Calculated properties

3C-SiC, H-C pair (H_i–C_Si), 3C polytype, charge 0, spin 1/2, about C3v symmetry, nucleus: Si with 4 C at 1.88 to 1.90 Å, 2.63 Å from the atom with the most spin, mean of 3 alike by r²SCAN on HSE06 geometries → N↑ − N↓ in the atom's Voronoi cell 0.029 electrons
rutile SnO2 [P42/mnm], Ta on Sn's site next to Zn on Sn's site, charge +1, spin 1, about C1 symmetry, nucleus: Sn with 6 O at 2.02 to 2.21 Å, 3.69 Å from the atom with the most spin by DD-PBE0 on HSE06 geometries → N↑ − N↓ in the atom's Voronoi cell -0.007 electrons
diamond cubic Si [Fd-3m], Se on Si's site next to Zn on Si's site, charge +1, spin 1/2, about Cs symmetry, nucleus: Si with 1 Zn at 2.33 Å and 3 Si at 2.33 to 2.34 Å, 4.0 Å from the atom with the most spin by PBEsol on HSE06 geometries (remark: probably depends on the cell's size) → N↑ − N↓ in the atom's Voronoi cell 0.009 electrons
HfO2 [Pca21], Lu on Hf's site, charge 0, spin 1/2, about C1 symmetry, nucleus: Hf with 7 O at 2.03 to 2.24 Å, 2.24 Å from the atom with the most spin by PBEsol on HSE06 geometries (remark: a lower, rearranged state exists; the defect's images may have set the spin's place; the electron may be partly the host's own) → N↑ − N↓ in the atom's Voronoi cell -0.003 electrons
GaP (gallium phosphide), substitutional Hg impurity at the Ga site (Hg_Ga), charge 0, spin 1/2, about Cs symmetry, nucleus: P with 3 Ga at 2.32 to 2.35 Å and 1 Hg at 2.48 Å, 4.05 Å from the atom with the most spin, mean of 2 alike by HSE06 hybrid DFT (remark: probably depends on the cell's size; sensitive to the k-mesh) → N↑ − N↓ in the atom's Voronoi cell 0.057 electrons, atomic s spin population ρ_s (PAW sphere) 0.001 electrons, site-projected net spin of p character (PAW sphere) 0.035 electrons, d-projected spin magnetization within the atom's PAW sphere 0.001 electrons
HfZrO4 (hafnium zirconium oxide) [No. 7], vacancy-W pair (Va_Hf–W_Hf), polar orthorhombic phase, Hf and Zr in alternate (001) planes, charge -1, spin 1/2, about C1 symmetry, nucleus: Hf with 7 O at 2.02 to 2.26 Å, 2.12 Å from the atom with the most spin by PBEsol on HSE06 geometries (remark: this charge is never the stable one) → N↑ − N↓ in the atom's Voronoi cell -0.011 electrons
MgO (magnesium oxide), Ti-Sc pair (Ti_Mg–Sc_Mg), charge 0, spin 3/2, about C2v symmetry, nucleus: Sc with 6 O at 2.12 to 2.22 Å, part of the defect, 2.71 Å from the atom with the most spin by PBEsol on HSE06 geometries → N↑ − N↓ in the atom's Voronoi cell 0.493 electrons
zinc-blende SiGe [No. 216], substitutional Ni impurity at the Si site (Ni_Si), an ordered alloy, charge -1, spin 1/2, about Cs symmetry, nucleus: Ge with 1 Ni at 2.35 Å and 3 Si at 2.39 to 2.44 Å, 2.35 Å from the atom with the most spin, mean of 2 alike by r²SCAN on HSE06 geometries (remark: not the lowest state that a search found; not HSE06's ground state) → N↑ − N↓ in the atom's Voronoi cell 0.081 electrons
hexagonal La2O3 [P-3m1], Hf on La's site next to Hf on La's site, charge +1, spin 1/2, about C1 symmetry, nucleus: Hf with 5 O at 2.02 to 2.12 Å, part of the defect and with the most spin by HSE06 hybrid DFT (remark: this charge is never the stable one) → N↑ − N↓ in the atom's Voronoi cell 0.128 electrons, atomic s spin population ρ_s (PAW sphere) 0.001 electrons, site-projected net spin of p character (PAW sphere) 0.003 electrons, d-projected spin magnetization within the atom's PAW sphere 0.060 electrons
baddeleyite (ZrO2), substitutional Rh impurity at the Zr site (Rh_Zr), charge -2, spin 1/2, about C1 symmetry, nucleus: Rh with 5 O at 2.02 to 2.19 Å, part of the defect and with the most spin by DD-PBE0 on HSE06 geometries (remark: this charge is never the stable one) → N↑ − N↓ in the atom's Voronoi cell 0.810 electrons
rutile TiO2, substitutional Pd impurity at the Ti site (Pd_Ti), charge -2, spin 1, about D2h symmetry, nucleus: Ti with 6 O at 1.86 to 2.03 Å, 3.53 Å from the atom with the most spin, mean of 4 alike by DD-PBE0 on HSE06 geometries → N↑ − N↓ in the atom's Voronoi cell 0.027 electrons
zinc-blende GaAs [F-43m], Ag on Ga's site, charge -1, spin 1/2, about C1 symmetry, nucleus: As with 3 Ga at 2.42 to 2.44 Å and 1 Ag at 2.55 Å, with the most spin by r²SCAN on HSE06 geometries (remark: sensitive to the k-mesh) → N↑ − N↓ in the atom's Voronoi cell 0.255 electrons
Ge, substitutional Pt dopant (Pt_Ge), at the measured lattice, charge +1, spin 1/2, about C3v symmetry, nucleus: Ge with 4 Ge at 2.45 Å, 6.14 Å from the atom with the most spin, mean of 3 alike by r²SCAN on HSE06 geometries (remark: sensitive to the k-mesh) → N↑ − N↓ in the atom's Voronoi cell 0.025 electrons
sinoite (Si2N2O), substitutional Cr impurity at the Si site (Cr_Si), charge -2, spin 2, about C1 symmetry, nucleus: Si with 1 O at 1.58 Å and 3 N at 1.74 to 1.75 Å, 2.98 Å from the atom with the most spin by HSE06 hybrid DFT → N↑ − N↓ in the atom's Voronoi cell 0.013 electrons, atomic s spin population ρ_s (PAW sphere) 0.002 electrons, site-projected net spin of p character (PAW sphere) 0.003 electrons, d-projected spin magnetization within the atom's PAW sphere 0.003 electrons
AlN (aluminum nitride), substitutional Ag impurity at the Al site (Ag_Al), charge +1, spin 3/2, about C3v symmetry, nucleus: Ag with 4 N at 2.12 to 2.13 Å, part of the defect and with the most spin by PBEsol on HSE06 geometries → N↑ − N↓ in the atom's Voronoi cell 0.601 electrons
beta-Si3N4 [No. 176], substitutional Ag impurity at the Si site (Ag_Si), charge +1, spin 2, about Cs symmetry, nucleus: Si with 4 N at 1.71 to 1.76 Å, 1.76 Å from the atom with the most spin, the higher in axial coupling's size of 2 such by r²SCAN on HSE06 geometries (remark: the ground state is unsure) → N↑ − N↓ in the atom's Voronoi cell 0.004 electrons
α-quartz SiO2 [P3221], As on Si's site next to Hf on Si's site, charge 0, spin 1/2, about C1 symmetry, nucleus: Si with 4 O at 1.61 to 1.62 Å, 3.11 Å from the atom with the most spin by PBEsol on HSE06 geometries (remark: this charge is never the stable one) → N↑ − N↓ in the atom's Voronoi cell 0.010 electrons